crystal  case  method  remark  energy of the transition state less that on the clean surface, both relative to the gas [eV]
the reaction Ru(C6H6)(chd)* → Ru(C6H6)* + chd* on Ru(10-15) precovered with 1.2 chd per nm²  1.69 nm² cell, chd: 1,3-cyclohexadiene  optB88-vdW//rev-vdW-DF2  the same calculation in rev-vdW-DF2 missed its lab check on clean surfaces' barriers; DFT didn't follow the whole path; it binds differently on the clean surface  0.59